* Sc4Pd4AgAu3 (Imm2): r2SCAN meta-GGA avg. distance from Au to its 10 NNs 2.881 Å